{"compound": "Ba4Ag3Si20", "space_group": "R3c", "system": "(01-12) surface", "method": "r²SCAN", "specific surface energy [J/m²]": 0.88}
{"compound": "triclinic Sc5AsS6 (14-1) surface", "space_group": "P-1", "method": "r²SCAN", "specific surface energy [J/m²]": 0.59}
{"compound": "monoclinic GaCrO3 (100) surface", "space_group": "C2/m", "method": "r²SCAN", "specific surface energy [J/m²]": 0.98}
{"compound": "monoclinic TaOBr3 (10-2) surface", "space_group": "C2/m", "method": "r2SCAN+rVV10", "specific surface energy [J/m²]": 0.14}
{"compound": "monoclinic Ta2O5 (110) surface", "space_group": "C2/m", "method": "r²SCAN", "specific surface energy [J/m²]": 0.78}
{"compound": "tetragonal MnNi2CdSb2 (110) surface", "space_group": "I-42d", "method": "r²SCAN", "specific surface energy [J/m²]": 1.03}
{"compound": "rhombohedral Sr2Ir5Ga2 (10-11) surface", "space_group": "R-3m", "method": "r²SCAN", "specific surface energy [J/m²]": 1.58}
{"compound": "orthorhombic Mg5Ag9 (011) surface", "space_group": "Pmma", "method": "r²SCAN", "specific surface energy [J/m²]": 0.96}